LiFeP [P4/nmm, tetragonal], element: Fe by r²SCAN+rVV10, contact part -> contact hyperfine field at Fe 14.1 T